Within r2SCAN, the complex formed by a native C interstitial and Si-site vanadium in 4H-SiC (space group P6₃mc) (most stable geometry for each charge state) (remark: not checked against measurements) is found to have a relaxation volume of the defect with charge 0 of 14.0 Å³, a dE_f/dε for biaxial strain in the (001) plane, tension positive, q = 0 of -494 meV/%, a strain derivative of the defect formation energy for uniaxial stress along [100] (tensile strain positive), charge state 0, minimum over defect orientations of -255 meV/% and a rate of change of the formation energy with uniaxial-stress tensile strain along [100], q = 0, highest value over orientations of -83 meV/%.
Chlorine trapped by the nickel vacancy in Ni₃Si (space group Pm3̄m) (Cl with 4 Ni and 4 Si neighbors) was studied in r2SCAN (remark: rough, from a coarse k-mesh), where its relaxation volume equals 11.0 Å³.
Within r2SCAN, the complex formed by an As vacancy and Ga-site Be in GaAs (most stable geometry for each charge state) is found to have an Ω_rel for q = +2 with E_F at the valence-band maximum of 10.8 Å³, a relaxation volume at charge +2, Fermi level at the bottom of the conduction band of 46.2 Å³, a strain derivative of the defect formation energy, dE_f/dε, for biaxial tension in the (001) plane, q = +2, E_F at the VBM of -56 meV/%, a strain derivative of the defect formation energy for uniaxial stress along [110] (tensile strain positive), charge state +2, E_F at the VBM, minimum over defect orientations of -32 meV/% and a max ∂E_form/∂ε for [110] uniaxial stress, tension positive, maximum taken over orientations, charge state q = +2, ε_F = VBM of -23 meV/%.
Within DD-r²SCAN, Si on In's site next to Zn on In's site in bixbyite In2O3 (space group Ia-3) (in its lowest form at each charge) (remark: not checked against measurements) is found to have a relaxation volume of the defect with charge 0 of -11.4 Å³, a minimum dE_f/dε over defect orientations for biaxial tensile strain in the (001) plane, charge state 0 of 48 meV/%, a maximum dE_f/dε over defect orientations for biaxial tensile strain in the (001) plane, charge state 0 of 189 meV/%, a strain derivative of the defect formation energy for uniaxial stress along [110] (tensile strain positive), charge state 0, minimum over defect orientations of -1 meV/% and a rate of change of the formation energy with uniaxial-stress tensile strain along [110], q = 0, highest value over orientations of 77 meV/%.
The complex formed by substitutional S and substitutional Au in Si (most stable geometry for each charge state) was studied in DD-r²SCAN, where its Ω_rel for q = -1 with E_F at the valence-band maximum equals 2.0 Å³, its relaxation volume at charge -1, Fermi level at the bottom of the conduction band equals 4.7 Å³, its strain derivative of the defect formation energy, dE_f/dε, for biaxial tension in the (001) plane, q = -1, E_F at the VBM equals -16 meV/%, its strain derivative of the defect formation energy for uniaxial stress along [110] (tensile strain positive), charge state -1, E_F at the VBM, minimum over defect orientations equals -11 meV/% and its max ∂E_form/∂ε for [110] uniaxial stress, tension positive, maximum taken over orientations, charge state q = -1, ε_F = VBM equals -4 meV/%.
The complex formed by Hf-site Sr and Hf-site Si in m-HfO₂ (most stable geometry for each charge state) was studied in HSE06 (remark: not checked against measurements), where its Ω_rel for q = -2 with E_F at the valence-band maximum equals 13.2 Å³, its relaxation volume at charge -2, Fermi level at the bottom of the conduction band equals 13.1 Å³, its strain derivative of the defect formation energy, dE_f/dε, for biaxial tension in the (001) plane, q = -2, E_F at the VBM equals -227 meV/% and its strain sensitivity of the charged-state formation energy at the VBM, q = -2, uniaxial tensile stress along [100], signed per unit tensile strain equals -214 meV/%.
Within HSE06, Zn-site Co in cubic ZnS (most stable geometry for each charge state) (remark: not checked against measurements) is found to have a relaxation volume of the defect with charge 0 of -0.9 Å³, a dE_f/dε for biaxial strain in the (001) plane, tension positive, q = 0 of 4 meV/% and a ∂E_form/∂ε for [110] uniaxial loading with free lateral relaxation, tensile strain positive, charge 0 of 2 meV/%.
F on N's site next to Mg on Ga's site in wurtzite GaN (space group P63mc) (in its lowest form at each charge) was studied in DD-r²SCAN (remark: not checked against measurements), where its Ω_rel for q = +1 with E_F at the valence-band maximum equals 6.9 Å³, its relaxation volume at charge +1, Fermi level at the bottom of the conduction band equals 12.9 Å³, its strain derivative of the defect formation energy, dE_f/dε, for biaxial tension in the (001) plane, q = +1, E_F at the VBM equals -175 meV/%, its strain derivative of the defect formation energy for uniaxial stress along [100] (tensile strain positive), charge state +1, E_F at the VBM, minimum over defect orientations equals -68 meV/% and its max ∂E_form/∂ε for [100] uniaxial stress, tension positive, maximum taken over orientations, charge state q = +1, ε_F = VBM equals -54 meV/%.
Within HSE06, the complex formed by Al-site Hf and Al-site Hf in α-Al₂O₃ (most stable geometry for each charge state) (remark: not checked against measurements) is found to have an Ω_rel for q = +1 with E_F at the valence-band maximum of 21.2 Å³ and a relaxation volume at charge +1, Fermi level at the bottom of the conduction band of 29.4 Å³.
Within HSE06, Ti on Zn's site in zinc-blende ZnSe (space group F-43m) (in its lowest form at each charge) (remark: not checked against measurements) is found to have an Ω_rel for q = +2 with E_F at the valence-band maximum of 14.3 Å³, a relaxation volume at charge +2, Fermi level at the bottom of the conduction band of 37.5 Å³, a strain derivative of the defect formation energy, dE_f/dε, for biaxial tension in the (001) plane, q = +2, E_F at the VBM of -47 meV/% and a strain sensitivity of the charged-state formation energy at the VBM, q = +2, uniaxial tensile stress along [110], signed per unit tensile strain of -24 meV/%.
Within r2SCAN, the complex formed by Y-site Zr and Y-site Si in cubic Y₂O₃ (most stable geometry for each charge state) (remark: not checked against measurements) is found to have a relaxation volume of the defect with charge 0 of -9.3 Å³, a minimum dE_f/dε over defect orientations for biaxial tensile strain in the (001) plane, charge state 0 of 20 meV/%, a maximum dE_f/dε over defect orientations for biaxial tensile strain in the (001) plane, charge state 0 of 130 meV/%, a strain derivative of the defect formation energy for uniaxial stress along [110] (tensile strain positive), charge state 0, minimum over defect orientations of -43 meV/% and a rate of change of the formation energy with uniaxial-stress tensile strain along [110], q = 0, highest value over orientations of 126 meV/%.
A S interstitial defect in hexagonal La₂O₃ (space group P3̄m1) (minimum-energy geometry along the jump path) was studied in r2SCAN (remark: a rival form or path lies close; not checked against measurements), where its Ω_rel for q = +2 with E_F at the valence-band maximum equals 20.1 Å³ and its relaxation volume at charge +2, Fermi level at the bottom of the conduction band equals 20.7 Å³.